## WSSe homobilayer with atomic sequence Se-W-S-S-W-Se from the bottom, on the sliding pathway from AbA BcB to AbA CaC, ε_xx = ε_yy = +2%, atomic planes listed from the bottom, A/B/C for anions and a/b/c for cations
r²SCAN+rVV10 results
remark: this method missed its lab check
width of a shear domain wall (Frenkel-Kontorova model): 4.03 nm